{"formula": "orthorhombic La2TiO5", "sg": "Pnma, no. 62", "experiment": "density = 5500 kg/m³", "xc": "HSE06 hybrid DFT", "computed least direct gap [eV]": 5.33, "computed band gap with spin-orbit coupling [eV]": 5.19, "density [g/cm³]": 5.47, "energy above competing phases [meV/atom]": -38}
{"formula": "CaAg2Si2", "sg": "I4/mmm", "xc": "r2SCAN meta-GGA", "shear modulus [GPa]": 44, "Young's modulus [GPa]": 113}
{"formula": "orthorhombic CdTe2", "sg": "Pnnm, no. 58", "xc": "r2SCAN meta-GGA", "bulk modulus [GPa]": 42}
{"formula": "CuAlS2", "sg": "P-4m2", "case": "temperature: 300", "xc": "Boltzmann equation in PET-MAD, on a structure that the potential relaxed and DFT didn't", "mean lattice thermal conductivity at 300 K by the Boltzmann equation in a learned potential [W/(m K)]": 8.92, "lattice thermal conductivity in its best direction at 300 K by the Boltzmann equation in a learned potential [W/(m K)]": 10.29, "lattice thermal conductivity in its worst direction at 300 K by the Boltzmann equation in a learned potential [W/(m K)]": 6.18, "ratio of the best direction's lattice thermal conductivity to the worst's at 300 K by the Boltzmann equation in a learned potential": 1.66, "mean lattice thermal conductivity with one isotope of each element at 300 K by the Boltzmann equation in a learned potential [W/(m K)]": 8.98, "mean width of the phonons, as a share of their frequency, at 300 K by the Boltzmann equation in a learned potential [%]": 3.09}